DFT results

Task: estimate the r²SCAN+rVV10 result for the reaction Mo(cht)(CO)3 → Mo(cht)(CO)3* (between the inhibitors; Mo(cht)(CO)3 = tricarbonyl(cycloheptatriene)molybdenum) at a full inhibitor layer of bis(dimethylamino)dimethylsilane (bound by SiMe2(NMe2)2 → SiC4H12N* + C2H6N*; 1.3 per nm²) on clean W(110) surface (1.48 nm² cell) (remark: not checked against measurements; the inhibitors move aside, over an unknown barrier; the top may be a constrained point on the way into the layer).
Answer: ETS relative to the separated reactants 0.83 eV and transition-state energy relative to the adsorbed state 1.45 eV

Task: estimate the HSE06-D3(BJ)//r²SCAN+rVV10 result for the reaction [C5H13O2Si]* + Mo(CO)6 → [C5H13O2Si]Mo(CO)5* + CO at a full inhibitor layer of trimethoxy(propyl)silane (bound by Si(nPr)(OMe)3 + H* → SiC5H13O2* + CH4O; 2.8 per nm²) on amorphous SiO2 with 4.1 OH per nm² (1.45 nm² cell) (remark: not checked against measurements; one patch of a glass that a learned potential made; the slab has a lower form).
Answer: ETS relative to the separated reactants 1.17 eV, transition-state energy relative to the adsorbed state 1.69 eV, reaction energy from the separated reactants to the adsorbed products 0.83 eV and overall energy change of reaction from isolated reactants to isolated products 0.84 eV

Q: What does optB88-vdW//r²SCAN+rVV10 give for the reaction [C4H9S]* + Mo(C6H6)2 → [C4H9S]Mo(C6H6)* + C6H6 at a full inhibitor layer of butanethiol (bound by BuSH → C4H9S* + ½ H2; 5.9 per nm²) on bare Mo(110) (1.54 nm² cell) (remark: not checked against measurements; a structure isn't fully relaxed; from a constrained structure, not a true saddle)?
A: The ETS relative to the separated reactants is 6.59 eV and the transition-state energy relative to the adsorbed state is 6.98 eV.

Task: estimate the rev-vdW-DF2//r²SCAN+rVV10 result for the reaction Ru(C6H6)(chd) → Ru(chd)* + C6H6* (Ru(C6H6)(chd) = (benzene)(1,3-cyclohexadiene)ruthenium) at a full inhibitor layer of acetic acid (bound by AcOH → C2H3O2* + ½ H2; 7.6 per nm²), less one molecule per cell, on clean Ru(0001) surface (1.57 nm² cell) (remark: not checked against measurements; a structure isn't fully relaxed; a surface atom is drawn up, over an unknown barrier; from a constrained structure, not a true saddle; its electronic state is in doubt).
Answer: ETS relative to the separated reactants 6.72 eV, transition-state energy relative to the adsorbed state 7.16 eV and shift of the transition-state energy by the inhibitor, inhibited less uninhibited surface, each at its best site 9.27 eV